When FePtNi2 (space group R-3m) is calculated with PBE, the net magnetic moment is 1.06 μB/atom.